First-principles data

When V(Ca)^{×} (next to 6 Ba and 6 Ca) in Ba4Ca5 (I4/mmm, tetragonal) (27-atom host supercell) is calculated with PBEsol, the density of states within about 0.4 eV of the Fermi energy is 1.523 states/eV per atom.

When Sb(Se) in W3VS7Se (P3m1, trigonal) (1/4 substitution) is calculated with HSE06+D3(BJ), the density of states within about 0.4 eV of the Fermi energy is 0.105 states/eV per atom and the largest single-site spin moment (m_max) is 1.137 μB.

When Bi substituting for Sb in HgSb2 (P-3m1) (16.7% Bi) is calculated with PBEsol, the density of states within about 0.4 eV of the Fermi energy is 0.372 states/eV per atom.

We ran MS2 on W(Ta)^{×} (6-fold site) in TaWS3Te (P1, triclinic) (24-atom host supercell) and found that its density of states within about 0.4 eV of the Fermi energy is 0.369 states/eV per atom.